First-principles data

When InSiTe3 (C2/m) is calculated with rev-vdW-DF2, the formation enthalpy is -0.18 eV atom⁻¹.
We ran r²SCAN+rVV10 on Hg2CaO2 (R-3m) and found that its average volume per atom is 19.1 Å^3/atom.
We ran r²SCAN, averaged at 300 K on Pb2NaRbO3 (R32) and found that its average hole effective mass is 0.78 m_e.
We ran DFT-PBEsol on Pb7Li4 (Immm) and found that its ωln is 5.7 meV, its clean-limit London penetration depth is 50 nm, its clean-limit coherence length is 349 nm, its superconducting gap variation over the Fermi surface is 23 % and its λ⟨ω²⟩ is 74 meV².
We ran Boltzmann equation in PET-OMAD (on a structure that the potential relaxed and DFT didn't) on HfTeSe (P3m1) (temperature: 300) and found that its average phonon thermal conductivity at 300 K from Boltzmann transport with an ML potential is 4.90 W/mK, its phonon thermal conductivity in the direction of highest conductivity at 300 K from Boltzmann transport calculations with an ML potential is 7.00 W/mK, its smallest eigenvalue of κ_lat (ML potential, phonon BTE, T = 300 K) is 0.70 W/mK, its ratio of κL along the most conductive direction to that along the least conductive at 300 K (Boltzmann transport, ML interatomic potential) is 9.46, its average lattice thermal conductivity without isotope scattering at 300 K from the Boltzmann transport equation with a machine-learned interatomic potential is 5.00 W/mK and its average phonon linewidth as a percentage of frequency at 300 K from a BTE calculation with a machine learning potential (MLP) is 1.5 %.
We ran r²SCAN+U+rVV10 on InCrO3 (R-3) and found that its CBM effective mass is 0.37 m_e.
We ran DFT-r2SCAN on BaSi2B2O8 (P-3) and found that its energy relative to competing phases is 11 meV per atom.
We ran r²SCAN, of the electrons alone, at long wavelengths on PbCuScS3 (Cmcm) and found that its index of refraction is 3.183 and its refractive index anisotropy (Δn) is 0.103.
We ran DFT-r2SCAN on BiGeSbO6 (P312) and found that its Fröhlich electron–LO-phonon coupling constant α for the conduction band is 1.90, its large electron polaron binding energy is 110.5 meV, its Fröhlich coupling constant for holes is 2.29, its hole Fröhlich polaron binding energy E_pol is 134.3 meV, its mean longitudinal optical phonon energy ħω_LO is 57 meV and its clamped-ion dielectric constant ε∞ for polaron modeling is 4.63.
We ran DFT-r2SCAN on Mn3GeN (I4/mcm) and found that its transport spin polarization is -1 %, its minimum plasma frequency over all directions is 2.98 eV, its maximum directional plasma frequency ωp,max is 3.84 eV, its ρλ product is 18.1 10⁻¹⁶ Ω m², its resistivity × electron MFP, best axis is 13.7 10⁻¹⁶ Ω m² and its resistivity–mean free path product along the least favorable axis is 21.6 10⁻¹⁶ Ω m².
When LuInF6 (R-3) is calculated with DFT-r2SCAN, the crystal density is 4.74 g/cm^3, the energy relative to competing phases is 44 meV per atom and the cohesive energy is 5.02 eV atom⁻¹.
When MgPtF6 (R-3) is calculated with DFT-r2SCAN, the crystal density is 5.65 g/cm^3, the energy relative to competing phases is -85 meV per atom and the cohesive energy is 4.01 eV atom⁻¹.